Compound; Symmetry; Case; Theory; Remark; Work function change relative to the clean surface [eV]
Cu (copper); Fm-3m; solute element Al at the (111)-oriented free surface, unreconstructed, with the B step (close-packed, with a triangular microfacet), on the vicinal (332) surface with terraces 11.7 Å wide, one Al per 7.6 Å of step, with Al in place of a top-layer Cu atom in the terrace's middle; DFT-PBEsol; converged only to about 0.04 eV; 0.00